Simulation summary

compound  symmetry  method  calculated VBM–CBM gap [eV]
monoclinic Ag₅SbTe₄  C2/m  DFT-HSE06  0.00
rhombohedral Mg₄Hg₃Se₃Te₄  R3m  DFT-HSE06  0.93